We ran r²SCAN+U on CoZnGe2O6 [#2] and found that its mean spins with what they induce (Co) is 3 μB.
When FeO [#12] is calculated with r²SCAN, the mean spins with what they induce (Fe) is 3.86 μB.
When MoCrO3 [#148] is calculated with r²SCAN, the mean spins with what they induce (Cr) is 2.88 μB and the mean spins with what they induce (Mo) is 2.14 μB.
When CuTi2Se4 [C2/m] is calculated with r²SCAN, the mean spins with what they induce (Ti) is 0.43 μB.
We ran r²SCAN on Ta3CrMg3N8 [#166] and found that its mean spins with what they induce (Cr) is 3 μB.
We ran r²SCAN on PdZnSrF6 [#149] and found that its mean spins with what they induce (Pd) is 2 μB.
When BaAgC2O6 [#15] is calculated with r²SCAN, the mean spins with what they induce (Ag) is 1 μB.
We ran r²SCAN+rVV10 on IrGdBr6 [#5] and found that its mean spins with what they induce (Gd) is 7 μB.
We ran r²SCAN on InMnY2C [#123] and found that its mean spins with what they induce (Mn) is 3.46 μB.
We ran r²SCAN on ordered Zr1.5Ti0.5Sb [#71] and found that its mean spins with what they induce (Ti) is 0.83 μB.
We ran r²SCAN+U on tetragonal VPbO3 and found that its mean spins with what they induce (V) is 1 μB.
When Cr2GeC MAX phase [P63/mmc] is calculated with r²SCAN (remark: With all its spins parallel, the crystal lies 52 meV per spin above this order in r2SCAN, which is far more than in the model. So its spins don't follow the model, and none of these values can be relied on), the mean spins with what they induce (Cr) is 2.11 μB.
When ZrAgGe2O7 [#5] is calculated with r²SCAN, the mean spins with what they induce (Ag) is 1 μB.
When Cr2PdO6 [#58] is calculated with r²SCAN+U, the mean spins with what they induce (Cr) is 2 μB.
We ran r²SCAN+U+rVV10 on MnTlLi2Br6 [#148] and found that its mean spins with what they induce (Mn) is 5 μB.
We ran r²SCAN+U on Ba2NiB2O6 [#166] and found that its mean spins with what they induce (Ni) is 2 μB.
We ran r²SCAN on FeZrSc [#12] and found that its mean spins with what they induce (Fe) is 1.37 μB.
We ran r²SCAN+U on Na2CaNiF6 [P21/c] and found that its mean spins with what they induce (Ni) is 2 μB.
When ReLuSr2O6 [#14] is calculated with r²SCAN, the mean spins with what they induce (Re) is 2 μB.
When PtCo2Rb2S4 [#69] is calculated with r²SCAN, the mean spins with what they induce (Co) is 1 μB.
We ran r²SCAN+U on PtNiSr3O6 [#167] and found that its mean spins with what they induce (Ni) is 2 μB.
We ran r²SCAN on Pt3VCa2Si4 [#115] (remark: With all its spins parallel, the crystal lies 25 meV per spin above this order in r2SCAN, which is far less than in the model. So its spins don't follow the model, and none of these values can be relied on) and found that its mean spins with what they induce (V) is 2.2 μB.
We ran r²SCAN+rVV10 on RuNaBr6 [#84] and found that its mean spins with what they induce (Ru) is 3 μB.
When MnCoN2 [#122] is calculated with r²SCAN, the mean spins with what they induce (Co) is 2.4 μB and the mean spins with what they induce (Mn) is 2.39 μB.